Computed values

## MgHfIr2(110) (P4/mmm, no. 123), 6.8 Å film
DFT-PBEsol results
remark: doubtful
work function: 4.59 eV

## Nb2C (Pnma), (010) surface, 7.7 Å film
DFT-PBEsol results
work function: 3.46 eV

## K2Cu2SiC3 (I4mm, no. 107)
DFT-HSE06 results
electron band mass: 0.51 m0

## Sc3Au4 (I4/mmm, no. 139)
DFT-PBEsol results
calculated bandgap: 0.00 eV

## Hf2MoFe3 (R-3m, no. 166), point defect Re_Mo, 1 in 4
DFT-PBEsol results
remark: not the ground state
electronic DOS in a window of about ±0.4 eV centered on the Fermi energy: 1.083 states/eV per atom
DOS spin polarization near E_F: -16.05 %
net spin magnetization integrated over the cell: 6.328 μ_B
largest local spin magnetic moment μ_spin: 0.680 μ_B

## Ba2La2CoTe2O12 (R-3, no. 148)
DFT-PBEsol results
G_Hill: 43.90 GPa
Hill-averaged Young's modulus: 115.8 GPa
second-order elastic constant C11: 183.2 GPa
second-order elastic constant C12: 104.8 GPa
second-order elastic constant C13: 62.03 GPa
second-order elastic constant C33: 151.6 GPa

## WRu5, (10-10) film, about 8 Å thick ({11-20} on the underlying hexagonal axes), with Ir for the outermost Ru
DFT-PBEsol results
average nearest-neighbor distance: 2.631 Å
separation of the outermost nuclei along the surface normal: 6.688 Å
substituent–host nearest-neighbor distance in the film: 2.618 Å

## Cd3ZnSeTe3 (Pm), neutral Cd vacancy (next to 1 Se and 3 Te), 32-atom cell
DFT-PBEsol results
calculated largest energy gap near the Fermi level: 0.670 eV
calculated electronic gap between occupied and empty levels: 0.000 eV

## Ca2Mg6Y (P6/mmm), (11-20) surface, 13.6 Å film
DFT-r2SCAN results
work function: 3.67 eV

## Ir2Pt6GeSi7 (Pm)
DFT (LDA) results
electronic DOS in a window of about ±0.4 eV centered on the Fermi energy: 0.221 states/eV per atom

## SrMg2SnSi(100) (I4mm, no. 107), 4.6 Å film
DFT-HSE06 results
remark: doubtful: it includes the strain energy of another functional's geometry
surface formation energy: 0.79 J m-2

## MoPAs (C2/m, no. 12), point defect Se_P, 1 in 12
DFT-HSE06 results
electronic DOS in a window of about ±0.4 eV centered on the Fermi energy: 0.190 states/eV per atom

## MgPtIn4(100) (I4/mcm, no. 140), 3.4 Å film
DFT-PBEsol results
average nearest-neighbor distance: 2.729 Å
slab thickness between the outermost nuclei: 1.954 Å
minimum nearest-neighbour distance: 2.725 Å

## Y2SnC (R-3m, no. 166), point defect V_Sn^×, 28-atom cell, from the pure elements
DFT-PBEsol results
formation energy: 1.81 eV

## Fr2RuF6 (P-3m1, no. 164)
r²SCAN+rVV10 results
remark: doubtful: the run may have ended in a false, metastable or unconverged electronic or spin state
electronic DOS in a window of about ±0.4 eV centered on the Fermi energy: 0.340 states/eV per atom

## calcium tungstate (CaWO4) (C2/c, no. 15), point defect Zr_Ca, 1 in 4
SOGGA results
calculated largest energy gap near the Fermi level: 2.726 eV
calculated electronic gap between occupied and empty levels: 0.000 eV

## Sr3Al2P4 (C2/c, no. 15), point defect Ti_Al, 12.5% Ti
DD-r²SCANH results
remark: doubtful
calculated largest energy gap near the Fermi level: 1.480 eV

## barium iron niobate (Ba2FeNbO6) (Fm-3m, no. 225), point defect Cl_O, 1 in 24
r²SCAN+rVV10 results
remark: not the ground state; doubtful: the run may have ended in a false, metastable or unconverged electronic or spin state
substitution energy: 2.73 eV

## Ta2CrMn3 (R-3m, no. 166)
PBEsol+DMFT results
maximum long-time d-shell magnetic moment in the paramagnetic phase: 0.877 μ_B
instantaneous d-shell moment (maximum over sites): 2.197 μ_B

## Cu2ZnSiSe2Te2 (C2), In substituting for Zn, 25% In
DD-PBE0 results
calculated electronic gap between occupied and empty levels: 0.000 eV

## ordered In0.125Ga0.75Al0.125N (P-4m2, no. 115), point defect V_Ga^× (site 2 of 2), 32-atom cell
DFT-PBEsol results
net spin magnetization integrated over the cell: 3.001 μ_B
largest local spin magnetic moment μ_spin: 0.416 μ_B

## OsTe2 (Pnnm), (010) surface, 9.6 Å film
r²SCAN+rVV10 results
work function: 4.90 eV

## SrMg5In2 (Immm, no. 71), point defect Sn_In, 1 in 6
optB86b-vdW results
electronic DOS in a window of about ±0.4 eV centered on the Fermi energy: 0.383 states/eV per atom

## tau4-FeAl3Si2 (Pbcn, no. 60), point defect Zn_Fe, 12.5% Zn
WC results
electronic DOS in a window of about ±0.4 eV centered on the Fermi energy: 0.258 states/eV per atom